DFT results

| Crystal | Functional | Remark | φBn [eV] | φBp [eV] |
|---|---|---|---|---|
| P63/mmc Ti(0001) on F-43m BN(110) | r2SCAN+rVV10 with HSE06 band edges | this method failed a lab check: a barrier's change between two metals on one substrate | 3.24 | 2.55 |
| ScRh3(100) on an YCuS2(100) substrate | r2SCAN+rVV10 with HSE06 band edges | this method failed a lab check: a barrier's change between two metals on one substrate | 0.98 | 1.67 |